First-principles data

crystal; symmetry; case; theory; remark; result
Ti2LiCO2; P63/mmc; (0001)-oriented surface; r²SCAN; -; E_vac − EF 1.3 eV
ZrMgSr3O6; R-3c; (10-11)-oriented surface; r²SCAN; -; surface energy per unit area 1.1 J/m²
MoW3Sn4Ti6O32; P1; (1-12)-oriented surface; r2SCAN+rVV10; "from the mean of two faces 0.3 eV apart; a learned potential puts a cut that couldn't be used 0.34 J/m² lower"; "semilocal electron affinity χ = E_vac − EC 5.64 eV; depth of the valence band maximum below the vacuum level in semilocal DFT 8.11 eV"
Rb2SrB3CN2; C2; (001) surface; r2SCAN+rVV10; perhaps lowered by a distortion; surface energy per unit area 0.2 J/m²
GeMo31O47N; P1; -; r2SCAN+U; -; magnetic moment 0.0 μB per atom
CoTe3; P2/m; (001)-oriented surface, treated as non-magnetic; r2SCAN+rVV10; -; E_vac − EF 5.0 eV
double perovskite NbLuSr2O6; -; (100)-oriented surface; r²SCAN; -; surface energy per unit area 1.3 J/m²
Cu3LiI4; Pnma; -; HSE06+D3; -; V/N 27 Å3/atom